DFT results

[DFT-PBEsol] tungsten diffusion along the (11-23)[1-100] symmetric tilt grain boundary in hexagonal close-packed ruthenium (remark: the same calculation in r2SCAN missed its lab check): segregation energy from its most stable site in bulk Ru (negative if bound) = -0.37 eV